otherwise H-covered GaN(0001), reaction SiH3* + H* → SiH4(g) (recombinative desorption) at two neighbouring top atoms (Ga-SiH3 and Ga-H), H on three top atoms in four, 1.05 nm² cell
functional: r²SCAN+rVV10
remark: the saddle covers only a later part of the step; the surface rearranged as it relaxed
Bader atomic charge Q(H) of the reacting atom in the transition-state structure: -0.67 e
Bader atomic charge Q(Si) of the reacting atom in the transition-state structure: 2.61 e

a-SiO2 slab with a surface OH concentration of 4.1 per nm², reaction O-H* + O-Ta(OEt)4* → (O)2Ta(OEt)3* + EtOH (later ligand exchange; following O-H* + Ta(OEt)5 → O-Ta(OEt)4* + EtOH; the grafted Ta is bonded to one O and one OH of the surface), 1.45 nm² supercell
functional: r²SCAN+rVV10
remark: one patch of a glass that a learned potential made; charges from the smooth valence density
effective Bader charge at the TS geometry of the H atom taking part in the reaction: 0.65 e
effective Bader charge at the TS geometry of the Ta atom taking part in the reaction: 2.95 e

bare rutile SnO2(110), etch step *OH + *OH → *O + H2O(g) (H2O forming from OH and a neighbouring OH; once the site has reacted with 2 HF), 1.29 nm² cell
functional: r²SCAN+rVV10
remark: sensitive to the slab's thickness; charges from the smooth valence density
atoms-in-molecules charge on the reacting hydrogen atom in the transition structure: 0.63 e